First-principles data

compound	space group	system	method	remark	result
Pb5Sn3S8	Pmm2, orthorhombic	-	LDA	doubtful: it includes the strain energy of another functional's geometry	formation energy -0.6 eV/atom
ordered Hf2Sn0.5Ge0.5 (101)	P4/mcc, tetragonal	film 8.4 angstroms in thickness	GGA-PBEsol	-	calculated band gap 0.0 eV